First-principles data

LaAg(SeO4)2 (P-3m1) | r2SCAN | field gradient Vzz (Se) -7.69 ×10²¹ V/m² | field gradient's asymmetry (Se) 0.00
Ba2 K1 O15 P5 (Pc) | r2SCAN | elastic constant (C11) 72.5 GPa | elastic constant (C12) 25.8 GPa | elastic constant (C13) 34.8 GPa | elastic constant (C22) 65.4 GPa | elastic constant (C23) 31.6 GPa | elastic constant (C33) 58.4 GPa
Hf1 Nb1 Te4 (P-3m1) | r²SCAN+rVV10 | shear modulus 22.8 GPa | Young's modulus 54.6 GPa | Poisson ratio 0.19 | density 7.50 g/cm³ | hydrostatic bulk modulus 27.7 GPa | universal anisotropy index 1.3
Au1 C2 S1 Sc4 (P-6m2) | r2SCAN | mean Bader charge (Sc) 1.73 e | mean Bader charge (Au) -1.13 e | mean Bader charge (C) -2.19 e | mean Bader charge (S) -1.40 e
Al1 Cl6 K1 V1 (P-31c) | r²SCAN+U+rVV10 | nearest neighbours (Al–Cl) 2.33 Å | nearest neighbours (V–Cl) 2.48 Å | nearest neighbours (K–Cl) 3.07 Å
Bi1 C1 Zr2 (R-3m) | r2SCAN | electrons per atom (filled shells, Zr 4d) 3.0 | electrons per atom (filled shells, C 2p) 3.3 | band centre from the Fermi level (filled shells, C 2p) -3.56 eV | electrons per atom (filled shells, Bi 6s) 1.7 | band centre from the Fermi level (filled shells, Bi 6s) -11.61 eV | electrons per atom (filled shells, Bi 6p) 3.5
Ca2 Ir2 O7 (Fd-3m) | r2SCAN | states at the Fermi level 0.44 per eV per atom
Am1 O6 Rh1 Sr3 (R-3c) | r2SCAN | mean Bader charge (Sr) 1.58 e | mean Bader charge (Rh) 1.19 e | mean Bader charge (Am) 1.85 e | mean Bader charge (O) -1.30 e